Crystal; Space group; System; Theory; Result
tetragonal AlTiRu; I4mm; sheared by +4.5% between the [110] and [001] axes; PBEsol+SOC; "density of electronic states g(E) within roughly 0.2 eV on either side of the Fermi level 0.969 states/eV per atom; maximum site-projected spin moment 0.418 Bohr magnetons; magnitude of the largest atomic orbital magnetic moment 0.004 Bohr magnetons"
tetragonal Sn2CaSb; P4/mmm; -1.5% equibiaxial strain in (001); DFT (PBEsol); "density of electronic states g(E) within roughly 0.2 eV on either side of the Fermi level 0.492 states/eV per atom; average of the two in-plane principal stresses (tension taken as positive) -1.547 GPa"
rhombohedral Ge2Si2C; R3m; under biaxial strain of +2.4% in the (0001) plane, other dimensions fixed; DFT (PBEsol); "density of electronic states g(E) within roughly 0.2 eV on either side of the Fermi level 0.139 states/eV per atom; strain energy per atom 11.48 meV per atom; average of the two in-plane principal stresses (tension taken as positive) 4.477 GPa"
hexagonal WZrSe2Te2; P-6m2; -; HSE06 hybrid DFT; density of electronic states g(E) within roughly 0.2 eV on either side of the Fermi level 0.504 states/eV per atom
NaMoCl6; R-3; -; v2-sregTM; "density of electronic states g(E) within roughly 0.2 eV on either side of the Fermi level 0.621 states/eV per atom; spin polarisation near the Fermi level 99.99 %; maximum site-projected spin moment 0.891 Bohr magnetons"
B4N3As; P3m1; -; SCAN; density of electronic states g(E) within roughly 0.2 eV on either side of the Fermi level 0.164 states/eV per atom
tetragonal AuAgSrGe2; I-4m2; -; HSE06 hybrid DFT; density of electronic states g(E) within roughly 0.2 eV on either side of the Fermi level 0.279 states/eV per atom
hexagonal ZnMg5; P-62m; -; DFT-LDA; density of electronic states g(E) within roughly 0.2 eV on either side of the Fermi level 0.353 states/eV per atom
orthorhombic ScLa2Ge2; Immm; -; optB86b-vdW; density of electronic states g(E) within roughly 0.2 eV on either side of the Fermi level 0.974 states/eV per atom
IrPt2Al2; P-3m1; at 5 GPa; HSE06 hybrid DFT; density of electronic states g(E) within roughly 0.2 eV on either side of the Fermi level 0.199 states/eV per atom
TiPtAu; P4/nmm; -; WC; density of electronic states g(E) within roughly 0.2 eV on either side of the Fermi level 0.434 states/eV per atom
monoclinic ordered Ga0.25In0.75As; P2/m; external pressure of 6 GPa; DFT-LDA; density of electronic states g(E) within roughly 0.2 eV on either side of the Fermi level 0.363 states/eV per atom